Calculated properties

tetragonal TlS in I4/mcm, (110) surface by r²SCAN+rVV10 -> ionization energy 4.70 eV
InPb in I4₁md by r2SCAN -> V/N 30.0 Å³ per atom
TiVC₂ in P3̄m1 by r2SCAN -> K0 292 GPa
CuHg₂AlTe₄ in I4̄2m, temperature: 300 by r2SCAN -> lattice thermal conductivity along the c axis at 300 K (BTE, r2SCAN) 1.02 W/(m·K)
Mn4CuGa2 in I4/mmm by r2SCAN -> net magnetic moment μ 0.00 μ_B/atom
MgMnV(BO₃)₂ in Pnn2 by HSE06 -> computed smallest valence-to-conduction band separation at the same k-point 3.15 eV
Cs₂Al₇Sb₅ in P4̄m2 by HSE06 -> V/N 31.9 Å³ per atom
(O2)NbF6 in Immm, (114) surface by r²SCAN+rVV10 (remark: perhaps lowered by a distortion) -> γ_surf 0.09 J/m^2